According to DFT (LDA), Ge1 Hf2 Mg2 O8 (space group C2, monoclinic) has a theoretical smallest direct gap of 3.454 eV.
According to GFN1-xTB (tight binding), Al7N2P4As (space group R3m) has a volume of 19.0 Å³/atom.
According to r2SCAN+SOC, Mo1 V2 (space group Fmmm, orthorhombic) has a density of states within about 0.2 eV of the Fermi level of 1.086 states/eV per atom and a mean Fermi velocity of 4.452 10⁵ m/s.
According to DFT-PBEsol, Cu1 I1 O6 Sr1 (space group P312, trigonal) (uniaxial [1-100] strain of -0.75%) has a volume of 13.6 Å³/atom.
At the DFT (LDA) level, Ca1 Cu2 P2 (space group I4/mmm, tetragonal) shows a density of states within about 0.2 eV of the Fermi level of 0.330 states/eV per atom.
According to mBEEF, Ru1 Ti3 (space group Cmcm, orthorhombic) has a formation energy of -0.40 eV/atom.
At the DFT (LDA) level, Pb1 S2 Sn1 (space group R-3m, rhombohedral) shows a formation energy of -0.56 eV/atom.
At the DFT (LDA) level, Cd3 Se2 Te3 Zn2 (space group R3m, rhombohedral) shows a formation energy of -0.42 eV/atom.
At the hybrid DFT (HSE06) level, Ca1 La1 Se1 Te1 (space group R3m, rhombohedral) shows a theoretical band gap of 0.00 eV.
According to DFT (r2SCAN), Bi2 Lu1 Na1 O6 (space group R3, rhombohedral) has a volume of 14.7 Å³/atom.
At the DFT-PBEsol level, Ag1 Sc1 Te2 (space group P-421m, tetragonal) shows a volume of 25.4 Å³/atom.
At the PBEsol+SOC level, Au1 Ni1 Pd4 (space group P4/mmm, tetragonal) shows a density of states within about 0.2 eV of the Fermi level of 1.282 states/eV per atom, a largest spin moment on one atom of 0.873 μB and a largest orbital moment on one atom, in size of 0.085 μB.